DFT results

DFT (r2SCAN) run on tetragonal intermetallic Ti2MoCu (No. 123), (103) face finished: surface energy = 2.21 J/m2
r²SCAN+rVV10 run on orthorhombic titanium ruthenium osmium phosphide (Ti6Ru5OsP6) (No. 38), (111) face finished: surface energy = 2.17 J/m2
r²SCAN+U run on triclinic copper tantalum oxide (Cu3Ta7O19) (No. 2), (-213) face (remark: perhaps lowered by a distortion) finished: surface energy = 1.22 J/m2
r²SCAN+rVV10 run on cubic bismuth tantalum telluride (Bi2Ta3Te5) (No. 217), (321) face (remark: may be polar) finished: surface energy = 1.08 J/m2
DFT (r2SCAN) run on tetragonal yttrium indium silicide (Y2InSi2) (No. 127), (211) face finished: surface energy = 1.02 J/m2
r²SCAN+rVV10 run on rhombohedral GaLiGeSi4As2 (No. 160), (01-15) face finished: surface energy = 1.08 J/m2
DFT (r2SCAN) run on orthorhombic lanthanum aluminium oxide (LaAlO3) (No. 74), (001) face finished: surface energy = 1.67 J/m2
DFT (PBEsol) run on cubic intermetallic VRu3 (No. 221), (110) face finished: surface energy = 2.96 J/m2
r²SCAN+rVV10 run on orthorhombic SiTeSe (No. 24), (011) face finished: surface energy = 0.56 J/m2
DFT (r2SCAN) run on tetragonal iron monoaluminide (FeAl) (No. 123), (100) face finished: surface energy = 2.28 J/m2
DFT (r2SCAN) run on CdZn3Sb8 (C2), (001) surface finished: surface energy = 0.28 J/m2
DFT (PBEsol) run on hexagonal hafnium indium gallium carbide (Hf4InGaC2) (No. 187), (10-10) face finished: surface energy = 2.06 J/m2